First-principles data

compound & symmetry & system & theory & remark & chromium-53 nuclear quadrupole coupling constant (NQCC) [MHz] \\
\hline
anatase titanium dioxide & - & substitutional Cr impurity at the Ti site (Cr(Ti)), charge +1, spin 1/2, about Cs symmetry, nucleus: Cr with 6 O at 1.63 to 2.07 Å, part of the defect and with the most spin & r2SCAN on HSE06 geometries & not checked against measurements & -10.2 \\
2H-aluminum nitride & - & substitutional Cr impurity at the Al site (Cr(Al)), charge +1, spin 1, about C3v symmetry, nucleus: Cr with 4 N at 1.86 to 1.89 Å, part of the defect and with the most spin & r2SCAN on HSE06 geometries & not checked against measurements & -0.81 \\
C & Fd-3m & Cr on C's site, charge 0, spin 1, about Td symmetry, nucleus: Cr with 12 C at 1.78 to 2.57 Å, part of the defect and with the most spin & DD-PBE0 on HSE06 geometries & not checked against measurements & 0.00 \\